{"compound": "C13H15NO3", "space_group": "Cc", "method": "r²SCAN+rVV10", "enthalpy of formation [eV/atom]": -0.25}